DFT results

compound  symmetry  case  theory  cell volume per atom [Å³/atom]
BiRuO3  Pm-3m  -  r²SCAN  12.4
Ta2Al3  Cmcm  at 20 GPa  PBEsol  14.6
La2PdCu  P4/mmm, tetragonal  -  r²SCAN  24.5
Cd3HgS3Se  P4/mmm  -  LDA  19.8